When cubic N7OTi8 in Fm-3m is calculated with anisotropic Eliashberg theory in r2SCAN, the anisotropic Eliashberg Tc with the r2SCAN functional (incl. SOC correction, if any) is 8.8 K.

When triclinic N2WY in P-1 (temperature: 300, grain: 20, mass of: N, mass: 56.0) is calculated with Boltzmann equation in r2SCAN, with N's mass set to 56, the r²SCAN BTE mode-averaged phonon linewidth normalized by frequency at 300 K with mass substitution on one element is 0.64 %, the off-diagonal share of the phonon thermal conductivity at 300 K from r2SCAN Boltzmann transport with one atomic species assigned a different mass is 3.14 %, the 4-phonon to total scattering rate ratio τ_4ph⁻¹/τ_tot⁻¹ for heat-carrying modes with one element's mass rescaled (phonon BTE, r2SCAN, 300 K) is 2.4 % and the phonon mean free path at 50% cumulative lattice thermal conductivity at 300 K (BTE, r2SCAN, one element's mass changed) is 41.7 nm.

We ran r²SCAN on the (110) Cu3Au-type InSc3 surface and found that its E_vac − E_F is 3.70 eV.

When cubic Bi4Cu3La3 in I-43d is calculated with perturbation theory (r2SCAN), the high-frequency dielectric constant ε_∞ used in the AMSET calculation is 25.4.

When the (010) orthorhombic CsMnSe3Sm surface in Cmcm is calculated with r2SCAN+rVV10, the surface energy σ is 0.37 J m-2.

When tetragonal OTeZr in P4/nmm is calculated with HSE06+D3, the E_f is -2.34 eV/atom.

We ran r²SCAN on the (101) tetragonal CoSi3Tb surface in I4mm (NM calculation) and found that its surface energy σ is 1.54 J m-2.

When the (112) tetragonal AsCuSiTi surface in P4/nmm is calculated with GGA-PBEsol, the surface energy σ is 1.38 J m-2.

We ran r²SCAN on orthorhombic FeNb8 in Fmmm and found that its mean atomic volume is 17.1 Å³ per atom.

When orthorhombic PdPt4 in Immm is calculated with r²SCAN, the mean atomic volume is 15.2 Å³ per atom.

When Bi3VO7 in P-1 is calculated with r²SCAN, the electronic dielectric permittivity ε_el (r2SCAN meta-GGA) is 5.45.

When orthorhombic B6Cr2Th in Immm is calculated with r2SCAN, from the optical spectrum, the intraband plasma energy ħω_p is 3.45 eV.